At the r2SCAN meta-GGA level, the (101) BaPr₂ZnO₅ surface (space group I4/mcm) (a half layer of O termination above Pr, from the bulk band edges) (remark: 4f levels left out) shows an ionization potential of 5.3 eV.
At the HSE06 hybrid DFT level, a pair made of an In atom occupying a Hf lattice site and a S atom occupying an O lattice site (InHf–SO) in monoclinic hafnium oxide (remark: In_Hf–S_O(+5) can rearrange into a lower defect; In_Hf–S_O(+5) may not be converged; a level of In_Hf–S_O may be missing) shows a metastable trap level E_t − E_v (4+/5+) of 1.75 eV and a metastable trap depth E_c − E_t (4+/5+) of 3.94 eV.